DFT results

crystal  symmetry  system  functional  remark  result
Rb2TeSe2  Cc  neutral Rb vacancy (7-fold site), 30-atom simulation cell, with respect to the elemental phases  PET-OMat-S (machine-learned potential)  -  energy of formation 2.18 eV
Pd8AuSn2  C2/m  (0 0 1) surface, slab thickness = 12.1 Å  DFT-LDA  doubtful: it includes the strain energy of another functional's geometry  E_surf 1.73 J/m²
InSb3STe5  Cm  ultrathin sheet, 3 ML  r2SCAN+D4  doubtful  IP 5.20 eV
LiNbO3-type magnesium metatitanate  R3c  Er at the Mg position, 1/8 substitution  DFT (PBEsol)  -  cell spin magnetic moment 2 μB; largest local spin magnetic moment μ_spin 2.505 μB
KTl2Br3  Immm  (0 1 0) surface, slab thickness = 9.8 Å  DFT (PBEsol)  -  calculated E_gap 3.04 eV
InAl5AsSb5  P3m1  Cd at the Al position (site 1 of 5), 1/20 substitution  HLE16  doubtful: the moment doesn't fit the electron count, so bands are partly filled on this k-mesh  cell spin magnetic moment 0.554 μB; largest local spin magnetic moment μ_spin 0.088 μB
Pt8Sn  I4/mmm  (100) surface, 8.4 Å film  optB88-vdW  doubtful: it includes the strain energy of another functional's geometry  E_surf 2.03 J/m²
SrCa2YSe4  P2/m  -  r2SCAN+D3(BJ)  -  DOS within ~0.4 eV of E_F 0.265 states/eV per atom